DFT results

Compound & Symmetry & Case & Functional & Remark & Result \\
\hline
diffusion of the pair of substitutional Ta and a vacancy on Si sites along the (211) twin boundary in C11b MoSi2 & - & - & DFT-r2SCAN & not checked against measurements & migration barrier E$_{m}$, [1$\bar{2}$0] direction 3.58 eV; migration barrier E$_{m}$, [21$\bar{5}$] direction 3.96 eV; migration barrier along the easiest direction, referenced to bulk 2.36 eV \\
zinc-blende gallium(III) antimonide & F$\bar{4}$3m, no. 216 & $\mathrm{Sb_{Ga}}$ defect, lowest-energy structure taken separately for each charge & DFT-r2SCAN & not checked against measurements & relaxation volume of the defect with charge +1, electron chemical potential at the VBM 22.6 Å^3; relaxation volume of the defect with charge +1, electron chemical potential at the CBM 45.2 Å^3; dE_f/dε_∥ ((001) biaxial strain, tension positive, charge state +1, E$_{F}$ = E$_{VBM}$) -87 meV/%; linear coefficient of E$_{f}$(ε) for uniaxial stress in the [110] direction, ε > 0 in tension, charge state +1, ε$_{F}$ at the VBM -42 meV/% \\
clean anatase-TiO$_{2}$(101) slab & - & O atom (bonded to C and Si, and to Ti of the surface) of intact adsorbed SiMe3(OMe), θ = 0.86 nm⁻² & r²SCAN on r²SCAN+rVV10 geometries & - & Q$_{Bader}$ of O (ground state) -1.36 e; O Bader charge (core-hole state, incl. hole charge) -0.80 e; extra electrons in the adsorbate's Bader volumes with the core hole relative to the ground state (overestimate of charge transfer) 0.12 \\
C2H6 adsorbed on bare monoclinic HfO2(001) & - & coverage 0.95 per nm², intact & r²SCAN+rVV10 & the surface is metastable, as it has a lower form & slab deformation energy 0.05 eV; E(adsorbate in adsorbed geometry) − E(relaxed free adsorbate) 0.03 eV; adsorbate-slab interaction energy, excluding deformation energies -0.49 eV; nonlocal dispersion component of E$_{ads}$ -0.21 eV \\
reaction Hf(HN(CH3)2)(N(CH3)2)CpN* → Hf(N(CH3)2)CpN* + HN(CH3)2* on Hf/N-terminated HfN(100) & - & - & harmonic transition-state theory on r²SCAN+rVV10//rev-vdW-DF2 & the same calculation in rev-vdW-DF2 missed its lab check on barriers; the barrier may be far too high, as the path may not begin at the reactant's lowest pose; no saddle, as the path falls straight to the products & log10 of the forward rate constant in s⁻¹ at 200 °C -0.9; log10 of the forward rate constant in s⁻¹ at 300 °C 1.6; log10 of the forward rate constant in s⁻¹ at 400 °C 3.4; log10(k$_{rev}$/s⁻¹) at 300 °C, per site at unit coverages 1.4 \\
amorphous InGaZnO4 with 6.9 OH per nm² & - & C atom (in C7H12NOZr; bonded to H, 2 C and Zr; one of 5 alike) of the adsorbed product of the step O-Zr(C5H5)(NMe2)2* + H2O → O-Zr(C5H5)(NMe2)(OH)* + HNMe2 (earlier: ZrCp(NMe2)3 binds at O-H and loses NMe2 as HNMe2), coverage 0.86 per nm² & PBEsol ΔSCF on r²SCAN+rVV10 geometries & its lab check passed, but had no case like this; one small patch, and a learned potential made the glass; the surface is metastable, as it has a lower form; the product may have lower forms & binding energy E$_{b}$ of the carbon 1s level with respect to the vacuum level of the surface without adsorbates (calibrated to one measured line) 289.19 eV \\
monoclinic ZrO2 & P21/c & La on Zr's site next to Ta on Zr's site, charge -1, spin 1/2, about C1 symmetry, nucleus: Ta with 7 O at 1.99 to 2.25 Å, part of the defect and with the most spin & DFT-HSE06 & transition-metal guests' couplings missed their lab check; the orbital term is left out, and may be large; the isotropic part lacks core polarization; in a test radical the isotropic part was over 25% off the all-electron value & tantalum-181 axial hyperfine constant (A∥ − a)/2 -65.4 MHz \\
F-exchanged α-quartz SiO$_{2}$(0001) (9.7 geminal silanols per nm², 6.3 OH→F exchanges per nm²) & - & one impact of a neutral 50 eV Ar atom, perpendicular impact, aimed 0.42 Å laterally from a surface F at the very top and 1.70 Å from a H atom 0.1 Å beneath the top, 0 K slab & r²SCAN+rVV10 on r²SCAN geometries & not checked against measurements; a longer run might end differently; one trajectory, not a mean & net impact-induced energy change after slab relaxation, counting departed species at rest and taking the unimpacted slab plus free projectile as zero 0.29 eV \\
cubic OsAl & Pm$\bar{3}$m, no. 221 & $\mathrm{Ag_{Al}}$ defect, Δμ$_{i}$ ≤ 0 and vacancy E$_{f}$ ≥ 0 as the only bounds on the rich limits, no limits from other compounds & RPBE on r²SCAN geometries & not checked against measurements & solution energy of Ag under Os-rich conditions, relative to bulk Ag 2.74 eV; solution energy of Ag under Al-rich conditions, relative to bulk Ag 3.47 eV \\
CCCC(C)O adsorbed on η2-CuAl(001) terminated by Al and Cu (axes b < c < a) & - & - & optB88-vdW//rev-vdW-DF2 & the same calculation in rev-vdW-DF2 missed its lab check; the surface itself rearranges & E$_{form}$ (ref. CH$_{4}$(g), H$_{2}$O(g), H$_{2}$(g)) 8.43 eV \\
tetragonal titanium monoaluminide & P4/mmm, no. 123 & free-standing [110] nanowire (d = 1.71 nm), 4-atom-cell indexing, 40-atom axial period of stoichiometry Al$_{20}$Ti$_{20}$ & DFT-r2SCAN & magnetic here, unlike the bulk, perhaps spuriously & average bond length change upon relaxation from the ideal cut -0.5 %; maximum transverse internuclear separation d$_{max}$ in the wire 16.6 angstrom \\
hafnium zirconate & Cmmm, no. 65 & $\mathrm{K_{i}}$ defect, chemical potentials referenced to the elemental phases & r²SCAN with HSE06 band edges & a lower state may be missing; not checked against measurements & formation energy for E$_{F}$ in the middle of the band gap 3.43 eV; stable charge state q at midgap E$_{F}$ 1 e \\
single Ge atom adsorbed on Rh(110) & - & - & transition-state theory on RPBE with PBEsol's prefactor & the same calculation in r2SCAN+rVV10 missed its lab check on barriers; the prefactor is assumed, and may be tenfold off & exchange frequency per pathway with a surface atom at 25 °C 0.46 s⁻¹; exchange frequency per pathway with a surface atom at 100 °C 160 s⁻¹; exchange frequency per pathway with a surface atom at 250 °C 120000 s⁻¹; exchange frequency per pathway with a surface atom at 400 °C 4.8e+06 s⁻¹ \\
gas-phase abstraction Cu(hfac)(vtms) + H → Cu(Si(CH2)(CH3)2(CHCH2))(hfac) + H2 & - & hfac: hexafluoroacetylacetonate, vtms: vinyltrimethylsilane, SiC5H12 & ωB97M-V//ωB97X-D3(BJ) & this method missed its lab check on activation energies & H(TS) − H(separated reactants) at 298 K on the doublet (S = 1/2) surface 37.4 kJ mol⁻¹ \\
intergranular diffusion of phosphorus along the Σ3(112)[1$\bar{1}$0] symmetrical tilt boundary of bcc molybdenum & - & - & DFT-PBEsol & the same calculation in r2SCAN missed its lab check & Q = E$_{f}$ + E$_{m}$ along [1$\bar{1}$0] (E$_{f}$ = 0 if no defect must form) 3.30 eV; Q = E$_{f}$ + E$_{m}$ along [11$\bar{1}$] (E$_{f}$ = 0 if no defect must form) 3.59 eV; minimum activation energy over directions, referenced to bulk diffusion -0.60 eV; Q$_{gb}$ − Q$_{v}$ + E$_{seg}$ (minimum over directions, E$_{seg}$ < 0 for segregation) -0.99 eV \\
rhombohedral perovskite lanthanum aluminium oxide & - & $\mathrm{Pd_{La}}$ defect & DD-RSH-CAM & less sure for a partly filled d or f shell; r2SCAN misplaces the host's 4f levels; the host's gap may be too wide & ε(+/0) − E$_{v}$ 1.34 eV; E$_{c}$ − ε(+/0) 5.08 eV; ε(0/-) − E$_{v}$ 2.14 eV; E$_{c}$ − ε(0/-) 4.28 eV; ε(-/2-) − E$_{v}$ 3.10 eV; E$_{c}$ − ε(-/2-) 3.32 eV \\
aqueous Al-N scission with H$_{2}$SO$_{4}$ as the etching species (Al(OH)$_{2}$(H$_{2}$O)-NHAl(OH)$_{2}$(H$_{2}$O) cluster for AlN) & - & 3 additional explicit water molecules, 1 M preassociated etchant, incoming ligand binds to the metal first & LC-ωPBE-D3(BJ)/SMD//B3LYP-D4 & this method missed its lab check; the metal has fewer neighbors than in many solids, so may react far more easily than its film; the metal may hold too few waters; ωB97M-V's barriers on metals are below measured ones; forms with a further bridge, which can be much lower, were left out & activation free energy at 25 °C (largest rise from the reactants or any earlier minimum) 74.7 kJ mol⁻¹; log10 of the Eyring rate constant per bond (s⁻¹) at 25 °C and 1 M preassociated etchant -0.3 \\
single Nb atom adsorbed on Os(0001) & - & - & r²SCAN+rVV10 & - & nearest-neighbour distance to Os at the preferred adsorption site 2.46 angstrom; perpendicular height over the clean surface's highest atom, in the most favorable site 1.88 angstrom; Bader charge at the lowest-energy site 0.96 e; absolute Hirshfeld spin moment of the adatom at its most stable site 0.00 μ_B; energy in the hcp hollow less that in the fcc hollow -0.437 eV \\
cubic strontium titanium trioxide & - & $\mathrm{Ir_{Ti}}$ defect & DFT-r2SCAN & the spin is unsure & number of unpaired spins in charge state +3 2; number of unpaired spins in charge state +2 3; number of unpaired spins in charge state +1 2; number of unpaired spins in charge state 0 1; number of unpaired spins in charge state -1 0.0; local magnetic moment on the Ir atom in charge state +3, within its PAW sphere 0.99 μ_B \\
a shorted capacitor of tetragonal (P4mm) PbZr0.5Ti0.5O3 (001) between Ni-ended NiAl(001) electrodes & - & 16 cation planes thick, ending in (Zr,Ti)O2 below and PbO above, ordered alloy, CsCl-type NiAl strained to fit the film, abrupt single-domain model, polarized away from the top interface, planes counted from the interface that the polarization points away from & r²SCAN+rVV10 & not checked against measurements & DOS at the Fermi level in cation layer 13 0.00076 per eV per cation; DOS at the Fermi level in cation layer 14 0.025 per eV per cation; DOS at the Fermi level in cation layer 15 0.017 per eV per cation; DOS at the Fermi level in cation layer 16 0.32 per eV per cation \\
amorphous In-Ga mixed oxide with a molar In-to-Ga ratio of 2:1 & - & In atom (bonded to 5 O at 2.08 to 2.26 Å), quenched, defect-free, sample ID 6 & DFT-r2SCAN & such values missed their lab check, which had only other elements; a learned potential made the glass; the sign means little, as η is near 1 & nuclear quadrupole interaction constant C_Q(¹¹⁵In) -177 MHz; quadrupolar asymmetry parameter η$_{Q}$ 0.99 \\
tetragonal niobium monoarsenide & I4$_{1}$md, no. 109 & suspended (112)-oriented film, 1.13 nm in thickness,, 10-atomic-layer slab, asymmetric termination, ordered O adsorption on the Nb-terminated top side at a coverage of 3.2 × 10¹⁴ atoms/cm² & DFT-r2SCAN & this method missed its lab check on elements' work functions; magnetic here, unlike the bulk, perhaps spuriously & average work function of the top and bottom surfaces 4.58 eV \\
wurtzite gallium mononitride & P6$_{3}$mc, no. 186 & $\mathrm{Zn_{Ga}}$–$\mathrm{Sn_{Ga}}$ complex, lowest-energy structure taken separately for each charge & DD-r²SCAN & not checked against measurements & V$_{rel}$ (q = 0) 7.9 Å^3; slope of the defect formation energy versus biaxial strain in the (001) plane (tensile positive) for charge state 0 -162 meV/%; strain derivative of the defect formation energy for uniaxial stress along [100] (tensile strain positive), charge state 0, minimum over defect orientations -56 meV/%; maximum ∂E$_{form}$/∂ε over orientations, uniaxial tension along [100] with lateral relaxation, charge state 0 -54 meV/% \\
the aqueous cleavage of the Si-N bond of SiH(OH)2-NHSiH3 (a cluster model of silicon nitride) by OH⁻ with N(CH3)4⁺ & - & 3 further explicit waters, etchant at 1 mol/L, its parts already together, associative path & ωB97M-V/C-PCM//B3LYP-D4 & this method missed its lab check; ωB97M-V's Si-N barriers are far below those from measured etch rates & activation free energy at 25 °C (largest rise from the reactants or any earlier minimum) 63.8 kJ mol⁻¹; log10 of the Eyring rate constant per bond (s⁻¹) at 25 °C and 1 M preassociated etchant 1.6 \\